Simulation summary

NiSi2/Al0.67Sc0.33N/NiSi2 stack in short circuit ((0001)-oriented wurtzite film, Si-terminated (111) electrodes), 8 cation planes thick, ordered alloy with zigzag chains of the rarer cation, fluorite-type NiSi2 strained to fit the film, abrupt single-domain model, polarized from bottom to top, with one N vacancy in the outermost layer at the top interface, one per 83 Å², neutral cell by PBEsol with a finer k-mesh on r2SCAN+rVV10 geometries (remark: not checked against measurements; includes a slide or shear of the stack) => vacancy formation energy (relative to N2 at 0 K, uncorrected) 3.16 eV